We ran r2SCAN on tetragonal BeZnSe2 (P-4m2) (+2% [001] uniaxial strain) and found that its V/N is 20.0 Å³/atom. When rhombohedral In2Al5As4Sb3 (R3m) is calculated with SCAN+rVV10 (remark: doubtful: it includes the strain energy of another functional's geometry), the heat of formation is -0.32 eV per atom. We ran PBEsol on trigonal BaLaIr (P3m1) and found that its elastic-constant Debye temperature TD is 114.4 K. When SnGe3 (P-4m2) is calculated with TPSS, the electronic density of states near the Fermi level (within about 0.2 eV) is 0.052 states/eV per atom. When rhombohedral Sc2ZnSnO6 (R3) is calculated with PBEsol (remark: without LO-TO splitting), the highest optical phonon frequency at Γ is 632 cm-1. When trigonal Cd3ZnS2Te2 (P3m1) (under an applied pressure of 6 GPa) is calculated with HSE06, the computed band gap is 1.05 eV. We ran r2SCAN-L on tetragonal TaNbN (P4/nmm) and found that its electronic density of states near the Fermi level (within about 0.2 eV) is 0.575 states/eV per atom. When KIrS2 (R3m) is calculated with PBEsol (remark: doubtful), the static dielectric constant ε0 is 10.8.